First-principles data

| Formula | Symmetry | Case | Method | Remark | Result |
|---|---|---|---|---|---|
| BiGaSe₃(010) surface | P2₁/m | slab thickness = 11.7 Å | LDA | - | ionisation energy 5.47 eV |
| ordered In₀.₂Ga₀.₆Al₀.₂P(010) surface | Cm | slab thickness = 7.8 Å | MS-B86bl | - | electron affinity 3.90 eV |
| GaHf₆InN | F4̄3m | - | PBEsol | - | ΔEf -0.59 eV atom⁻¹ |
| ordered CuIn₀.₅Ga₀.₅Te₂ | I4̄2m | Ge atom occupying a Ga lattice site (Ge_Ga), 1 in every 4 substituted | HSE06 | doubtful: it includes the strain energy of another functional's geometry | substitution energy 1.61 eV |
| glaserite-type K₃O₈V₂Yb | - | - | HSE06 | 4f levels left out | theoretical HOMO-LUMO gap 4.848 eV |
| ordered Cd₀.₅Zn₀.₅Si₀.₅Ge₀.₅As₂ | I4̄ | - | HSE06 | - | volume per atom 23.4 Å^3/atom |
| PbTe₃ | P4/nmm | Cl atom occupying a Te lattice site (Cl_Te) (next to 6 Te), 1 in every 24 substituted | r2SCAN | doubtful | substitution energy -0.66 eV |
| GaSbTa₆ | Pm3̄ | neutral Sb-on-Ta antisite defect (Sb_Ta), relative to the pure elements, supercell of 32 atoms | OFR2 | doubtful: it includes the strain energy of another functional's geometry | energy of formation 0.78 eV |
| MgO₄V₂ | I4₁/amd | Ta atom occupying a vanadium lattice site (Ta_V), 1 in every 8 substituted | r2SCAN | doubtful: the reference from which the result counts may be unsound | substitution energy -0.56 eV |
| ordered Cd₀.₂Hg₀.₂Zn₀.₆Te(112̄0) surface | R3m | slab thickness = 6.6 Å | HSE06 | - | mean NN distance 2.668 Å; film thickness t from the outermost nuclear positions 5.108 Å; min. internuclear distance 2.595 Å |
| Al₂Ga₂La | I4/mmm | Ba atom occupying a La lattice site (Ba_La), 1 in every 9 substituted | r2SCAN | - | D(E) averaged from about 0.4 eV below to about 0.4 eV above EF 0.416 states/eV per atom |
| NNi₆Pd₂ | Fm3̄m | - | PBEsol+DMFT | - | highest long-lived on-site d-electron moment in the paramagnetic (PM) phase 0.291 μB; maximum instantaneous local moment of a d shell 1.072 μB; quasiparticle mass enhancement 1.917 |
| Be₃O₄Zn(100) surface | I4̄2m | slab thickness = 8.0 Å | r²SCAN+D3(BJ)-ATM | - | theoretical E_gap 0.87 eV |
| BiSe₃Sn(010) surface | P2₁/m | slab thickness = 4.0 Å | HSE06 | - | theoretical E_gap 0.27 eV |
| Bi₂CuY | P4/nmm | - | r2SCAN | - | ΔEf -0.48 eV atom⁻¹ |
| IrRh₇ | Fm3̄m | Ni atom occupying an Ir lattice site (Ni_Ir), 1 in every 4 substituted | r2SCAN | - | D(E) averaged from about 0.4 eV below to about 0.4 eV above EF 1.287 states/eV per atom |
| BaCaCdPBi | Cmc21 | - | HSE06 | - | theoretical E_gap 0.86 eV |
| GeSiC3 | Cm | - | HSE06 | - | D(E) averaged from about 0.4 eV below to about 0.4 eV above EF 0.061 states/eV per atom |
| In₃PdSc₄ | - | thin film exposing the (110) face, thickness t ≈ 9 Å (ordered-cell indices), Al substitution at the outermost In sites | HSE06 | - | D(E) averaged from about 0.2 eV below to about 0.2 eV above EF 0.477 states/eV per atom |
| CdCu₂S₃SeSn | Cm | neutral S-on-Se antisite defect (S_Se), supercell size: 32 atoms | HISS | doubtful | theoretical largest gap near EF 1.441 eV |
| YRh2As2 | P4/nmm | - | AM05 | - | D(E) averaged from about 0.2 eV below to about 0.2 eV above EF 0.614 states/eV per atom |
| Cu₂LaO₂Te₂Y | P4mm | neutral Cu-on-Y antisite defect (Cu_Y), supercell size: 32 atoms | TASK | - | theoretical largest gap near EF 2.234 eV; theoretical HOMO-LUMO gap 0.000 eV |
| ordered Mg₀.₇₅Cd₀.₁₂₅Zn₀.₁₂₅O | C2/m | N atom occupying an O lattice site (N_O) (site 3 of 4), 12.5% N-doped | AM05+U | doubtful: the moment doesn't fit the electron count, so bands are partly filled on this k-mesh | cell spin magnetic moment 0.750 μB; largest local spin magnetic moment μ_spin 0.369 μB |
| HfIr₂Sc(110) surface | P4/mmm | slab thickness = 11.0 Å | PBEsol | - | theoretical E_gap 0.00 eV |
| CNNbTa | P6₃mc | neutral missing N atom (v_N), supercell size: 32 atoms | PBEsol | - | D(E) averaged from about 0.4 eV below to about 0.4 eV above EF 0.313 states/eV per atom |
| AuPt₃Zn₂ | P4/mmm | neutral missing Pt atom (v_Pt) (next to 4 Au, 4 Pt and 4 Zn), relative to the pure elements, supercell of 24 atoms | r²SCAN+rVV10 | - | energy of formation 0.96 eV |
| MgPbSn₂Te₄ | P2/m | neutral missing Te atom (v_Te) (next to 1 Mg, 2 Pb and 3 Sn), supercell size: 32 atoms | r2SCAN | - | theoretical HOMO-LUMO gap 0.152 eV |
| LiO (lithium peroxide) | P4₂/mnm | Mg atom occupying a Li lattice site (Mg_Li), 1 in every 16 substituted | PBEsol | - | cell spin magnetic moment 1 μB; largest local spin magnetic moment μ_spin 0.387 μB |
| ordered MoS₁.₅Se₀.₅ | Pmc2₁ | atomically thin sheet, 4 ML | PET-OMat-S+D3(BJ) (machine-learned potential) | - | cleaving energy 0.55 J/m2 |
| InN₄Sc₂Y | P2/m | neutral missing N atom (v_N) (next to 2 In, 3 Sc and 1 Y), supercell size: 32 atoms | PBEsol | doubtful | cell spin magnetic moment 0.012 μB; largest local spin magnetic moment μ_spin 0.001 μB |
| ordered Mg₀.₂₅Zn₀.₇₅S₀.₂₅Te₀.₇₅ | Amm2 | - | PBEsol | - | polycrystalline shear modulus in the Voigt-Reuss-Hill approximation 19.52 GPa; E_VRH 51.70 GPa; Voigt-Reuss-Hill Poisson ratio ν_VRH 0.325; longitudinal sound velocity vl (polycrystalline) 3.912 km s⁻¹; polycrystalline transverse sound velocity 1.994 km s⁻¹; Debye temperature (elastic) 222.1 K |
| Au₅NbPd₃ | Imm2 | - | r2SCAN | doubtful | mixing energy relative to NbPd₈ and NbAu₈ in the I4/mmm structure -63.59 meV/atom |